Computed values

## wurtzite AlN, Li_Al–Zn_Al complex, charge -1, spin 1, about Cs symmetry, nucleus: N with 3 Al at 1.90 to 1.91 Å and 1 Li at 2.23 Å, with the most spin
DD-PBE0 on HSE06 geometries results
isotropic ¹⁴N hyperfine coupling a: 9.96 MHz
axial ¹⁴N hyperfine coupling b (A∥ = a + 2b): 17.7 MHz
quadrupole coupling eQVzz/h of ¹⁴N: 5.65 MHz
net spin on the atom (in its Voronoi cell): 0.762 electrons